First-principles data

crystal & symmetry & case & functional & remark & result \\
\hline
Hf$_3$B$_2$ & P4/mbm & - & PET-OMat-S (machine-learned potential) & - & formation energy -0.4 eV/atom \\
Pt$_2$Sn$_3$ & R$\bar{3}$c & (10$\bar{1}$1)-oriented surface, 11.1 Å thick & mBEEF & - & work function 4.6 eV \\
CaAl2SiO6 & Cc & Ge substituting for Al (4-fold site), 1 in 8 & DFT-HSE06 & - & calculated widest gap near the Fermi level 3.449 eV; calculated gap between filled and empty levels 1.903 eV; net spin moment of the cell 1 μB; largest spin moment on one atom 0.160 μB \\
Zn$_6$Se$_5$Te & P31m & - & OFR2 & - & electron effective mass 0.11 m_e \\
AsSeCl & P2$_1$/m & two-dimensional (2D) nanosheet, 1-layer & MGGAC & - & electron affinity 4.9 eV \\
Sc$_3$Pt$_2$Ga$_3$ & P$\bar{6}$2m & - & DFT-PBEsol & - & formation energy -0.9 eV/atom \\
Ga$_6$PAs$_2$Sb$_3$ & P1 & tellurium atom occupying an antimony lattice site (site 3 of 3), substitution level 1/6 & MS1 & doubtful: it includes the strain energy of another functional's geometry & substitution energy 0.1 eV \\
MnNi$_4$Ge$_6$ & I$\bar{4}$2m & - & DFT-r2SCAN & - & formation energy -0.1 eV/atom \\
InAl2PSb2 & P3m1 & neutral P vacancy, 54-atom cell, from the pure elements & PET-OMat-S (machine-learned potential) & - & formation energy 1.5 eV \\
ordered Cs$_{0.5}$Rb$_{0.5}$SrCl$_3$ & Cmmm & - & DFT-r2SCAN & - & formation energy -2.6 eV/atom \\
MnNi$_3$ & I4/mmm & - & PBEsol+DMFT & not the ground state & largest lasting moment of a d shell in the paramagnet 3.197 μB; largest instantaneous moment of a d shell 3.438 μB \\
Y2HfN3 & P-3m1 & Ta substituting for Hf, 1 in 4 & DFT-r2SCAN & doubtful & substitution energy 1.9 eV \\